4H-silicon carbide, Al-B pair (Al<sub>Si</sub>–B<sub>Si</sub>), 4H polytype, charge -1, spin 1/2, on the hexagonal site of Si and the quasi-cubic site of Si, about Cs symmetry, nucleus: C with 1 B at 1.60 Å, 2 Si at 1.86 to 1.87 Å and 1 Al at 2.02 Å, 3.19 Å from the atom with the most spin / HSE / principal ¹³C hyperfine value (smallest in size): 8.34 MHz / principal ¹³C hyperfine value (middle in size): 9.13 MHz / principal ¹³C hyperfine value (largest in size): 26.4 MHz / core-polarization part of the isotropic ¹³C hyperfine coupling: -6.49 MHz